Task: estimate the r²SCAN result for YBiO4 [P2_1/c].
Answer: Frohlich constant for electrons 1.45, binding energy of the electron polaron 80 meV, m*_pol (electron) 0.58 m0, dimensionless Fröhlich hole–phonon coupling constant 4.99, polaronic binding energy of a hole 294 meV and mean polar LO phonon energy 54 meV